According to HSE06, a neutral Si-on-Pd antisite (3-fold site) in Ru$_{3}$PtPd$_{2}$Si$_{3}$ (Pm) (36-atom supercell, referenced to the pure elements) (remark: doubtful: it includes the strain energy of another functional's geometry) has a formation energy of -0.35 eV.
According to PBEsol, the (1 1 0) facet of Rh$_{5}$NiAl$_{4}$ (P4/mmm) (thickness t = 8.4 Å) has a work function of 4.87 eV.
At the HSE06 level, Na$_{3}$TeH (Pm-3m) shows a volume of 21.1 Å³ per atom.
As measured, CuBiS2 (Pnma) has a band gap of 1.65 eV. At the HSEsol level, CuBiS$_{2}$ (Fdd2) shows a calculated smallest direct gap of 1.370 eV.
At the mBEEF level, Pb substituting for In in MgSc2In (Cmcm) (1 in 12) shows a density of states within about 0.4 eV of the Fermi level of 0.724 states/eV per atom.
At the PBEsol level, Sr$_{2}$MgSb$_{2}$ (Cmc2$_{1}$) shows an electron effective mass of 0.28 electron masses.
At the HSE06 level, a neutral H interstitial in WPt2Ni2 (C2/m) (30-atom cell) shows a density of states within about 0.4 eV of the Fermi level of 0.463 states/eV per atom.
According to r2SCAN, Pb$_{2}$CdSTe$_{2}$ (P-3m1) has a formation energy of -0.52 eV per atom.
According to HSE06+D3, aluminum trichloride (R-3) has an electron effective mass of 1.27 electron masses.
According to LDA, Mg$_{3}$Ga (R-3m) has a density of states within about 0.4 eV of the Fermi level of 0.355 states/eV per atom.
According to HISS, the (110) surface of AuAgIn (I4mm) (11.2 Å film) (remark: doubtful) has a work function of 4.43 eV.
At the LDA level, Ca9In4 (I4/m) (remark: doubtful: it includes the strain energy of another functional's geometry) shows a formation energy of -0.39 eV per atom.
At the LDA level, a substitutional Ge impurity at the As site in ordered GaP$_{0.75}$As$_{0.25}$ (Cmc2$_{1}$) (1/4 substitution) (remark: doubtful: it includes the strain energy of another functional's geometry) shows a substitution energy of 1.26 eV.
At the LDA level, a substitutional Sb impurity at the Se site (next to 2 Mo and 1 W) in a sheet of WMoS$_{2}$Se$_{2}$ (1/12 substitution) (remark: doubtful) shows a work function of 6.14 eV.
According to r2SCAN, a 2D form of WReS$_{4}$ has a density of states within about 0.4 eV of the Fermi level of 0.438 states/eV per atom.
According to r2SCAN+D3(BJ), ScInS$_{3}$ (Cc) has a lattice constant a of 3.866 Å, a lattice constant b of 19.00 Å and a lattice constant c of 6.326 Å.